DFT results

amorphous GaZnO_x (Ga/Zn = 2/1), O atom (bonded to 2 Ga and 1 Zn; 2.54 Å from the defect) at an O vacancy with one H 3.5 Å away (charge -1; as H on metal; the missing O was bonded to 2 Ga and 1 Zn; the metals nearest to the vacant site are Ga at 1.3 Å, Ga at 1.8 Å, Zn at 2.1 Å, Ga at 3.2 Å and Ga at 3.5 Å) by r²SCAN (remark: not checked against measurements; a learned potential made the glass; metals trap two of the electrons; without the cell's charged background, about 0.2 eV higher per unit of positive charge; with the core hole its sign may differ) -> initial-state O 1s core-level binding energy shift relative to the O average in the defect-free film -0.27 eV, O 1s binding energy shift in the initial-state approximation, relative to the same atom without the defect -0.28 eV
amorphous Ga-Zn oxide (Ga:Zn = 1:2), O atom (bonded to 1 Ga and 3 Zn; 2.68 Å from the defect) at an O vacancy holding one H (charge +1; as H on metal; the missing O was bonded to 3 Ga; nearest metals Ga at 1.8 Å, Ga at 1.9 Å, Ga at 2.5 Å, Zn at 3.4 Å and Zn at 3.6 Å) by r²SCAN (remark: not checked against measurements; a learned potential made the glass; includes a lasting rearrangement of the glass; without the cell's charged background, about 0.2 eV higher per unit of positive charge; with the core hole its sign may differ) -> initial-state O 1s core-level binding energy shift relative to the O average in the defect-free film 0.52 eV, O 1s binding energy shift in the initial-state approximation, relative to the same atom without the defect -0.12 eV
amorphous multicomponent oxide with In, Ga and Zn cations in a mole ratio of 3:2:1, O atom (bonded to 3 In and 1 Zn; 3.31 Å from the defect) at interstitial H (charge -1; as H on metal; nearest metals Zn at 1.6 Å, In at 1.9 Å, In at 2.8 Å, Ga at 3.1 Å and In at 3.4 Å) by r²SCAN (remark: not checked against measurements; a learned potential made the glass; usually not the lowest form at this charge; includes a lasting rearrangement of the glass; without the cell's charged background, about 0.2 eV higher per unit of positive charge; with the core hole its sign may differ) -> initial-state O 1s core-level binding energy shift relative to the O average in the defect-free film -0.23 eV, O 1s binding energy shift in the initial-state approximation, relative to the same atom without the defect 0.02 eV
amorphous GaZnO_x (Ga/Zn = 1/1), O atom (bonded to 2 Ga and 1 Zn; 3.24 Å from the defect) at interstitial H (charge -1; as a hydroxyl; nearest metals Zn at 2.2 Å, Zn at 2.5 Å, Ga at 2.7 Å, Ga at 2.8 Å and Ga at 3.0 Å) by r²SCAN (remark: not checked against measurements; a learned potential made the glass; metals trap two of the electrons; without the cell's charged background, about 0.2 eV higher per unit of positive charge; with the core hole its sign may differ) -> initial-state O 1s core-level binding energy shift relative to the O average in the defect-free film 0.14 eV, O 1s binding energy shift in the initial-state approximation, relative to the same atom without the defect 0.00 eV
amorphous multicomponent oxide with In, Ga and Zn cations in a mole ratio of 5:1:3, O atom (of a hydroxyl; neighbours Zn at 2.09 Å (which has 5 O), In at 2.13 Å (5 O), In at 2.49 Å (5 O); H at 1.002 Å; 1.0 Å from the defect) at interstitial H (charge -1; as a hydroxyl; nearest metals Zn at 2.3 Å, Zn at 2.4 Å, In at 2.5 Å, Zn at 2.7 Å and Ga at 2.8 Å) by r²SCAN (remark: not checked against measurements; a learned potential made the glass; the structure isn't a minimum in HSE06; it may ionize in a larger cell; metals trap two of the electrons, and in HSE06 such forms are almost never as stable as charge +1; includes a lasting rearrangement of the glass; without the cell's charged background, about 0.2 eV higher per unit of positive charge; with the core hole its sign may differ) -> initial-state O 1s core-level binding energy shift relative to the O average in the defect-free film 0.88 eV, O 1s binding energy shift in the initial-state approximation, relative to the same atom without the defect 0.99 eV
amorphous multicomponent oxide with In, Ga and Zn cations in a mole ratio of 2:3:1, O atom (bonded to 1 Ga and 2 Zn; 1.49 Å from the defect) at interstitial H (charge -1; as a hydroxyl; nearest metals Ga at 2.1 Å, Ga at 2.3 Å, In at 2.4 Å, Zn at 2.7 Å and Zn at 3.2 Å) by r²SCAN (remark: not checked against measurements; a learned potential made the glass; the structure isn't a minimum in HSE06; metals trap two of the electrons, and in HSE06 such forms are almost never as stable as charge +1; without the cell's charged background, about 0.2 eV higher per unit of positive charge; with the core hole its sign may differ) -> initial-state O 1s core-level binding energy shift relative to the O average in the defect-free film -0.58 eV, O 1s binding energy shift in the initial-state approximation, relative to the same atom without the defect 0.24 eV
amorphous In-Zn oxide (In:Zn = 5:1), O atom (bonded to 3 In and 1 Zn; 2.32 Å from the defect) at an O vacancy (charge 0; the missing O was bonded to 3 In; nearest metals In at 2.3 Å, In at 2.3 Å, In at 2.4 Å, In at 2.8 Å and In at 3.2 Å) by r²SCAN (remark: not checked against measurements; a learned potential made the glass; with the core hole its sign may differ) -> initial-state O 1s core-level binding energy shift relative to the O average in the defect-free film 0.79 eV, O 1s binding energy shift in the initial-state approximation, relative to the same atom without the defect -0.03 eV
amorphous multicomponent oxide with In, Ga and Zn cations in a mole ratio of 1:1:2, O atom (bonded to 4 Zn; 3.64 Å from the defect) at an O vacancy holding one H (charge -1; as H on metal; the missing O was bonded to 1 In, 1 Ga and 2 Zn; nearest metals In at 1.6 Å, Ga at 1.6 Å, Zn at 2.5 Å, Ga at 2.9 Å and Zn at 2.9 Å) by r²SCAN (remark: not checked against measurements; a learned potential made the glass; metals trap two of the electrons, and in HSE06 such forms are almost never as stable as charge +1; without the cell's charged background, about 0.2 eV higher per unit of positive charge; with the core hole its sign may differ) -> initial-state O 1s core-level binding energy shift relative to the O average in the defect-free film 0.35 eV, O 1s binding energy shift in the initial-state approximation, relative to the same atom without the defect 0.06 eV
amorphous multicomponent oxide with In, Ga and Zn cations in a mole ratio of 3:1:1, O atom (neighbours Ga at 1.92 Å (which has 5 O), In at 2.10 Å (5 O), In at 2.15 Å (6 O); 2.5 Å from the defect) at an O vacancy holding one H (charge -1; as H on metal; the missing O was bonded to 2 In and 1 Ga; nearest metals In at 2.0 Å, Ga at 2.2 Å, In at 2.3 Å, In at 3.4 Å and Ga at 3.6 Å) by r²SCAN (remark: not checked against measurements; a learned potential made the glass; metals trap two of the electrons, and in HSE06 such forms are almost never as stable as charge +1; without the cell's charged background, about 0.2 eV higher per unit of positive charge; with the core hole its sign may differ) -> initial-state O 1s core-level binding energy shift relative to the O average in the defect-free film 0.49 eV, O 1s binding energy shift in the initial-state approximation, relative to the same atom without the defect 0.64 eV
amorphous multicomponent oxide with In, Ga and Zn cations in a mole ratio of 4:1:1, O atom (bonded to 1 In, 1 Ga and 1 Zn; 3.33 Å from the defect) at an O vacancy holding one H (charge -1; as H on metal; the missing O was bonded to 2 In, 1 Ga and 1 Zn; nearest metals Zn at 2.0 Å, In at 2.2 Å, In at 2.3 Å, Ga at 2.5 Å and Ga at 3.3 Å) by r²SCAN (remark: not checked against measurements; a learned potential made the glass; it may ionize in a larger cell; metals trap two of the electrons, and in HSE06 such forms are almost never as stable as charge +1; without the cell's charged background, about 0.2 eV higher per unit of positive charge; with the core hole its sign may differ) -> initial-state O 1s core-level binding energy shift relative to the O average in the defect-free film -0.21 eV, O 1s binding energy shift in the initial-state approximation, relative to the same atom without the defect -0.02 eV
amorphous InGaO_x (In/Ga = 3/1), O atom (neighbours In at 2.10 Å (which has 5 O), In at 2.13 Å (6 O), In at 2.14 Å (5 O); 2.3 Å from the defect) at interstitial H (charge -1; as H on metal; nearest metals Ga at 1.6 Å, In at 2.3 Å, In at 3.0 Å, Ga at 3.4 Å and In at 3.5 Å) by r²SCAN (remark: not checked against measurements; a learned potential made the glass; usually not the lowest form at this charge; includes a lasting rearrangement of the glass; without the cell's charged background, about 0.2 eV higher per unit of positive charge; with the core hole its sign may differ) -> initial-state O 1s core-level binding energy shift relative to the O average in the defect-free film -0.77 eV, O 1s binding energy shift in the initial-state approximation, relative to the same atom without the defect -0.73 eV
amorphous InZnO_x (In/Zn = 1/5), O atom (bonded to 4 Zn; 3.16 Å from the defect) at an O vacancy holding one H (charge +1; as H on metal; the missing O was bonded to 4 Zn; nearest metals Zn at 1.9 Å, Zn at 2.0 Å, Zn at 2.1 Å, Zn at 2.1 Å and Zn at 3.5 Å) by r²SCAN (remark: not checked against measurements; a learned potential made the glass; without the cell's charged background, about 0.2 eV higher per unit of positive charge; with the core hole its sign may differ) -> initial-state O 1s core-level binding energy shift relative to the O average in the defect-free film -0.40 eV, O 1s binding energy shift in the initial-state approximation, relative to the same atom without the defect 0.02 eV
amorphous GaZnO_x (Ga/Zn = 1/5), O atom (bonded to 2 Ga and 1 Zn; to 2 Ga and 2 Zn without the defect; 2.78 Å from the defect) at an O vacancy (charge +2; the missing O was bonded to 2 Ga and 1 Zn; nearest metals Zn at 2.3 Å, Ga at 2.9 Å, Ga at 2.9 Å, Zn at 3.0 Å and Zn at 3.2 Å) by r²SCAN (remark: not checked against measurements; a learned potential made the glass; includes a lasting rearrangement of the glass; without the cell's charged background, about 0.2 eV higher per unit of positive charge; with the core hole its sign may differ) -> initial-state O 1s core-level binding energy shift relative to the O average in the defect-free film 0.52 eV, O 1s binding energy shift in the initial-state approximation, relative to the same atom without the defect 0.05 eV
amorphous In-Zn oxide (In:Zn = 1:3), O atom (bonded to 1 In and 2 Zn; 2.59 Å from the defect) at interstitial H (charge -1; as H on metal; nearest metals Zn at 1.7 Å, In at 1.9 Å, Zn at 2.2 Å, In at 2.5 Å and Zn at 2.9 Å) by r²SCAN (remark: not checked against measurements; a learned potential made the glass; usually not the lowest form at this charge; without the cell's charged background, about 0.2 eV higher per unit of positive charge; with the core hole its sign may differ) -> initial-state O 1s core-level binding energy shift relative to the O average in the defect-free film -0.37 eV, O 1s binding energy shift in the initial-state approximation, relative to the same atom without the defect -0.04 eV
amorphous multicomponent oxide with In, Ga and Zn cations in a mole ratio of 10:1:1, O atom (bonded to 3 In and 1 Ga; 3.11 Å from the defect) at interstitial H (charge -1; as a hydroxyl; nearest metals In at 2.5 Å, In at 2.7 Å, In at 2.8 Å, Ga at 2.8 Å and Ga at 2.9 Å) by r²SCAN (remark: not checked against measurements; a learned potential made the glass; it may ionize in a larger cell; metals trap two of the electrons, and in HSE06 such forms are almost never as stable as charge +1; without the cell's charged background, about 0.2 eV higher per unit of positive charge; with the core hole its sign may differ) -> initial-state O 1s core-level binding energy shift relative to the O average in the defect-free film 0.46 eV, O 1s binding energy shift in the initial-state approximation, relative to the same atom without the defect -0.03 eV
amorphous InGaO_x (In/Ga = 1/5), O atom (bonded to 3 Ga; 3.21 Å from the defect) at an O vacancy holding one H (charge +1; as H on metal; the missing O was bonded to 1 In and 2 Ga; nearest metals Ga at 1.7 Å, In at 2.1 Å, Ga at 2.3 Å, Ga at 3.2 Å and Ga at 3.4 Å) by r²SCAN (remark: not checked against measurements; a learned potential made the glass; without the cell's charged background, about 0.2 eV higher per unit of positive charge; with the core hole its sign may differ) -> initial-state O 1s core-level binding energy shift relative to the O average in the defect-free film 0.04 eV, O 1s binding energy shift in the initial-state approximation, relative to the same atom without the defect 0.08 eV